Computed values

4H-SiC (P63mc, hexagonal), vanadium-for-silicon substitution paired with a vacancy on the silicon sublattice, one Si(h) and one Si(k) site, total magnetic moment 0 μB in charge state +1 and 1 μB in charge state 0, metastable configuration for charge +1
functional: DD-r2SCAN
remark: the same atoms are lower as another defect; the spin is unsure; may be a broken-symmetry spin state; such barriers missed their lab check, and real ones can be far lower
classical barrier to hole trapping by the defect in charge state 0, from configuration-coordinate curves: 0.00 eV
Marcus hole-capture barrier, q = 0: 0.00 eV

hexagonal La2O3 (P-3m1), C on La's site, net spin 0 μB at charge +1 and 1 μB at charge 0
functional: HISS
remark: one charge is never the lowest (negative U); from an extrapolated curve; such barriers missed their lab check, and real ones can be far lower
classical electron-capture energy barrier from the crossing of the configuration-coordinate curves, initial charge +1: 0.09 eV
electron capture barrier from Marcus theory (initial charge state +1): 0.09 eV

alpha-Al2O3 (R-3c), interstitial Mo, net spin 3 μB at charge +3 and 2 μB at charge +2
functional: DD-r2SCAN
remark: the same atoms are lower as another defect; such barriers missed their lab check, and real ones can be far lower
classical barrier to hole trapping by the defect in charge state +2, from configuration-coordinate curves: 1.34 eV
Marcus hole-capture barrier, q = +2: 1.14 eV

c-In2O3, ruthenium-for-indium substitution (Ru_{In}), In site with 6 O ligands, mean bond length 2.18 Å, net spin moment 2 μB when the charge is +1 and 1 μB when it is 0
functional: HISS
remark: the carrier changes its orbital on the way; a real capture probably passes through an excited state; such barriers missed their lab check, and real ones can be far lower
classical electron-capture energy barrier from the crossing of the configuration-coordinate curves, initial charge +1: 0.00 eV
electron capture barrier from Marcus theory (initial charge state +1): 0.00 eV